Na5InO4 (P-42m)
functional: r²SCAN
magnetization M: 0.0 μ_B/atom